Am1 Cl1 O1 (100) [P4/nmm, tetragonal] (9.9 Å thin film) was studied in DFT (r2SCAN), where its total magnetic moment per atom equals 2.0 μB/atom. B substituting for C in Ti3C2As [P63/mmc] (1 in 16) was studied in DFT (r2SCAN), where its unit-cell edge length a equals 3.163 Å, its unit-cell parameter c equals 16.96 Å, its mean dopant–neighbour distance over the 6 closest atoms equals 2.210 Å and its change in average atomic volume equals 0.499 %. Ca3 Ga4 Ni2 (010) [C2/m, monoclinic] (6.4 Å thin film) was studied in DFT-LDA, where its mean density of states in a window of roughly ±0.2 eV centred on EF equals 0.705 states/eV per atom. Within DFT (r2SCAN), a neutral Fe vacancy defect (Vac_Fe) in Fe1 S2 Tl1 [C2/m, monoclinic] (32 atoms per supercell) is found to have a spin polarisation near the Fermi level of 87.57 %, a net spin magnetic moment per cell of 20 μ_B and a maximum local spin moment of 2.925 μ_B. A neutral Cu vacancy defect (Vac_Cu) in Cu3 Mg2 Ni1 [R-3m, rhombohedral] (supercell size: 24 atoms, reference: pure elements) was studied in DFT (PBEsol), where its E_f equals 1.3 eV. Bi3 Li12 O16 Ta1 [R3m, rhombohedral] was studied in MACE-MPA-0 (machine-learned potential), where its incompressibility equals 84 GPa. Within r2SCAN+D4, Al3 Cu7 (100) [C2/m, monoclinic] (19.2 Å thin film) is found to have a surface energy γ of 2.0 J/m2. Within HISS, Ba1 Cu1 Se3 Y1 (010) [P21/m, monoclinic] (4.1 Å thin film) (remark: doubtful: it includes the strain energy of another functional's geometry) is found to have a surface energy γ of 0.5 J/m2. Within r2SCAN+D3(BJ), Sn substituting for Nb in NbVO5 [C2/m] (1 in 6) is found to have a net spin magnetic moment per cell of 1 μ_B and a maximum local spin moment of 0.588 μ_B. I6 K1 La1 Na2 [R3, rhombohedral] was studied in DFT (PBEsol), where its unit-cell edge length a equals 8.124 Å, its unit-cell parameter c equals 22.10 Å, its mass density equals 3.885 g/cm^3, its average nearest-neighbour interatomic distance equals 3.182 Å and its mean Na–neighbor distance (6 nearest neighbors) equals 3.210 Å. Within hybrid DFT (HSE06), In5 Ni1 Pd6 (001) [Immm, orthorhombic] (12.9 Å thin film) (remark: doubtful: it includes the strain energy of another functional's geometry) is found to have a surface energy γ of 0.9 J/m2. Within vdW-DF-C09, Al1 Ga3 Ge2 La2 Pd2 [C2, monoclinic] (remark: doubtful: it includes the strain energy of another functional's geometry) is found to have a ΔE_mix vs. Imm2 LaPdGa2Ge and Imm2 LaPdAl2Ge of 6.551 meV/atom. Within r2SCAN+rVV10, As1 Ga5 P2 Sb2 (100) [Imm2, orthorhombic] (8.1 Å thin film) is found to have a surface energy γ of 0.8 J/m2. A neutral N vacancy defect (Vac_N) (next to 5 Hf and 1 Zr) in Hf3 N2 Zr1 [C2/m, monoclinic] (36 atoms per supercell) was studied in r2SCAN+rVV10, where its mean density of states in a window of roughly ±0.4 eV centred on EF equals 0.597 states/eV per atom. Within rVV10, Cl8 Hf1 Zr3 [Cm, monoclinic] (remark: doubtful) is found to have an electron effective mass m* of 0.66 m_e. As3 P2 Sb1 Sc4 Y2 [Cm, monoclinic] was studied in DFT (PBEsol), where its atomic volume equals 21 Å^3/atom.